Simulation summary

Crystal & Symmetry & System & Functional & Remark & Result \\
\hline
(211) praseodymium stannate surface & Fd-3m, cubic & - & band alignment in G0W0 (on r2SCAN's bands) & a learned potential puts a cut that couldn't be used 0.40 J/m² lower; 4f levels left out & IP (G0W0, most stable surface) 7.53 eV; G0W0 electron affinity 2.55 eV \\
(01-18) CdGaSbTe surface & R3m, rhombohedral & - & band alignment in G0W0 (on r2SCAN's bands) & - & IP (G0W0, most stable surface) 5.55 eV; G0W0 electron affinity 4.84 eV \\
Al4SnO7 & C2/c & (100) surface & band alignment in G0W0 (on r2SCAN's bands) & - & IP (G0W0, most stable surface) 7.72 eV; EA (G0W0, most stable surface) 2.48 eV \\
(101) RbBaPS4 surface & Pnma, orthorhombic & - & band alignment in G0W0 (on r2SCAN's bands) & - & IP (G0W0, most stable surface) 6.18 eV; G0W0 electron affinity 1.94 eV \\